Crystal  Case  Theory  Remark  Result
SiH2Cl2 adsorbed on Si-terminated RhSi(011) (MnP type, axes b < a < c) carrying 12.6 preadsorbed Si per nm²  slab area 1.58 × 10⁻¹⁴ cm² per cell  RPBE//rev-vdW-DF2  the same calculation in rev-vdW-DF2 missed its lab check on clean surfaces; the search may have missed a lower arrangement of the layer  chemisorption or physisorption energy (negative if bound) 0.22 eV
SiBr2Cl2 adsorbed on Si-terminated ZrSi2(021) (axes c < a < b)  -  r²SCAN+rVV10//rev-vdW-DF2  the same calculation in rev-vdW-DF2 missed its lab check  chemisorption or physisorption energy (negative if bound) -0.46 eV; energy of formation from HCl(g), SiH4(g), HBr(g) and H2(g) -3.68 eV
OH adsorbed on α-quartz SiO2(10-10) with 7.6 vicinal silanols per nm²  coverage 0.76 per nm², intact  HSE06-D3//r²SCAN+rVV10  the same calculation in r2SCAN+rVV10 missed its lab check  E_slab+ads − E_slab − E_ads,free -0.39 eV
adsorbed PtF6 on Pt(111)  -  r²SCAN+rVV10//rev-vdW-DF2  the same calculation in rev-vdW-DF2 missed its lab check  chemisorption or physisorption energy (negative if bound) -4.02 eV; energy of formation from Pt(s), HF(g) and H2(g) 4.76 eV
GeH4/β-Si3N4(0001) (clean surface)  molecularly adsorbed at 0.67 per nm²  HSE06-D3//r²SCAN+rVV10  not checked against measurements; the surface is metastable, as it has a lower form; at best metastable, as a reacted form is lower in r2SCAN+rVV10  E_slab+ads − E_slab − E_ads,free -1.11 eV
aniline adsorbed on bare GaP(110)  coverage 0.80 per nm², intact  r²SCAN+rVV10  this method missed its lab check  E_slab+ads − E_slab − E_ads,free -1.44 eV
pyridine adsorbed on fluorinated hexagonal La2O3(0001), with 15.0 F per nm²  molecularly adsorbed at 0.83 per nm²  ωB97M-V//r²SCAN+rVV10  not checked against measurements; one of several forms of this termination; the surface is metastable, as it has a lower form  E_slab+ads − E_slab − E_ads,free -1.06 eV
atomic N adsorbed on AlN(0001), with OH on three in four of the top Al atoms and H2O on the rest  coverage 1.00 per nm²  HSE06-D3//r²SCAN+rVV10  not checked against measurements; the slab has an unscreened polarization field; the surface is metastable, as it has a lower form; at best metastable, as a reacted form is lower in r2SCAN+rVV10  E_slab+ads − E_slab − E_ads,free -0.07 eV; ΔE_ads relative to ½ N2(g) 4.83 eV
SiI2 adsorbed on Si-terminated Mo3Si(110) precovered with 4.4 Cl per nm²  1.35 nm² cell  optB88-vdW//rev-vdW-DF2  the same calculation in rev-vdW-DF2 missed its lab check on clean surfaces  chemisorption or physisorption energy (negative if bound) -2.87 eV
W(NtBu)2(NMe2)2 adsorbed on Ge(100)-(2×1), with one OH and one H on each dimer, and every OH on the same side of the row  coverage 0.39 per nm², intact  rev-vdW-DF2//r²SCAN+rVV10  not checked against measurements  E_slab+ads − E_slab − E_ads,free -0.81 eV
HI adsorbed on Ru(0001) precovered with 1.9 chd per nm²  1.59 nm² cell, chd: 1,3-cyclohexadiene  rev-vdW-DF2  this method missed its lab check on clean surfaces  chemisorption or physisorption energy (negative if bound) -0.71 eV
P(CH3)3 on Al/Cu-terminated θ-CuAl2(101)  -  RPBE//rev-vdW-DF2  the same calculation in rev-vdW-DF2 missed its lab check  chemisorption or physisorption energy (negative if bound) -0.47 eV; formation energy E_f with respect to gaseous CH4, PH3 and H2 1.26 eV
SiMe4 adsorbed on amorphous Al2O3 with 7.2 F per nm²  molecularly adsorbed at 0.90 per nm²  r²SCAN+rVV10  not checked against measurements; one small patch, and a learned potential made the glass; the surface is metastable, as it has a lower form  E_slab+ads − E_slab − E_ads,free -0.59 eV
acetic acid adsorbed on GaN(10-10), with one NH2 on each top Ga and one H on each top N  molecularly adsorbed at 1.01 per nm²  rev-vdW-DF2//r²SCAN+rVV10  not checked against measurements; at best metastable, as a reacted form is lower in r2SCAN+rVV10  E_slab+ads − E_slab − E_ads,free -0.73 eV
SiH4 adsorbed on Si-terminated CoSi2(111) with 3.4 EtCp groups per nm² adsorbed beforehand  slab area 1.49 × 10⁻¹⁴ cm² per cell  r²SCAN+rVV10//rev-vdW-DF2  the same calculation in rev-vdW-DF2 missed its lab check on clean surfaces; the layer has a lower arrangement that the search missed  chemisorption or physisorption energy (negative if bound) -0.25 eV
HCOOH on Cp-precovered Rh(111) (1.3 Cp/nm²)  slab area 1.57 × 10⁻¹⁴ cm² per cell  optB88-vdW//rev-vdW-DF2  the same calculation in rev-vdW-DF2 missed its lab check on clean surfaces  chemisorption or physisorption energy (negative if bound) -0.73 eV
Ga(CH3)3* on clean RuO2(110)  molecularly adsorbed at 0.85 per nm²  rev-vdW-DF2  the same calculation in r2SCAN+rVV10 missed its lab check; at best metastable, as a reacted form is lower in r2SCAN+rVV10  E_slab+ads − E_slab − E_ads,free -1.43 eV
O3(ads) on Ir(111) with an initial EtCp coverage of 1.9 per nm²  slab area 1.61 × 10⁻¹⁴ cm² per cell  optB88-vdW//rev-vdW-DF2  the same calculation in rev-vdW-DF2 missed its lab check on clean surfaces; includes a transfer of charge that depends on the cell, and is probably overstated; an adsorbed state may be short-lived; only a state on top of the layer, and a chemisorbed one may have been missed; it may split as it lands  chemisorption or physisorption energy (negative if bound) -0.94 eV
Cr(CO)6 on clean monoclinic HfO2(-111)  molecularly adsorbed at 0.76 per nm²  HSE06-D3//r²SCAN+rVV10  not checked against measurements  E_slab+ads − E_slab − E_ads,free -1.58 eV
Co(Me-amd)2 adsorbed on Co/Si-terminated CoSi(100) precovered with 2.6 N(CH3)2 per nm²  1.56 nm² cell, Me-amd: N,N'-dimethylacetamidinate  r²SCAN+rVV10//rev-vdW-DF2  the same calculation in rev-vdW-DF2 missed its lab check on clean surfaces; the energy of spin polarization is rev-vdW-DF2's; the slab's lower magnetic state isn't used; may be bound too weakly, as this method favours another spin  chemisorption or physisorption energy (negative if bound) -2.76 eV; weakening of adsorption relative to the clean surface (positive if weaker) 2.22 eV
atomic Cl on Al-terminated Al3Ta(110) with 8.6 Cl per nm² preadsorbed  slab area 1.4 × 10⁻¹⁴ cm² per cell  r²SCAN+rVV10//rev-vdW-DF2  the same calculation in rev-vdW-DF2 missed its lab check on clean surfaces; the surface itself rearranges; an adsorbed state may be short-lived; the layer has a lower arrangement that the search missed; may include a further rebuilding of the surface  chemisorption or physisorption energy (negative if bound) -3.20 eV
H2 on Al/Rh-terminated RhAl(110) with 3.0 preadsorbed N(CH3)2 per nm²  slab area 1.01 × 10⁻¹⁴ cm² per cell  optB88-vdW//rev-vdW-DF2  the same calculation in rev-vdW-DF2 missed its lab check on clean surfaces; it may split as it lands  chemisorption or physisorption energy (negative if bound) -0.20 eV; weakening of adsorption relative to the clean surface (positive if weaker) 0.21 eV
dicobalt hexacarbonyl tert-butylacetylene adsorbed on Si(100)-(2×1), with one NH2 and one H on each dimer, and every NH2 on the same side of the row  coverage 0.42 per nm², intact  r²SCAN+rVV10  not checked against measurements  E_slab+ads − E_slab − E_ads,free -0.73 eV
HN(CH3)2 adsorbate on NiAl(100), Al-terminated  -  RPBE//rev-vdW-DF2  the same calculation in rev-vdW-DF2 missed its lab check  chemisorption or physisorption energy (negative if bound) -0.72 eV; formation energy E_f with respect to gaseous CH4, NH3 and H2 1.47 eV